DFT results

HSE06 gives Ca on Ga's site next to In on Ga's site in wurtzite GaN (space group P63mc) (charge 0, spin 1/2, about C1 symmetry, nucleus: Ga with 4 N at 1.92 to 1.98 Å, 1.98 Å from the atom with the most spin) (remark: the isotropic part lacks core polarization) a ⁶⁹Ga A-tensor eigenvalue of least magnitude of -77.5 MHz, an intermediate-magnitude principal value of the ⁶⁹Ga hyperfine tensor of -81.3 MHz and a principal value of A(⁶⁹Ga) with the greatest magnitude of -85.6 MHz.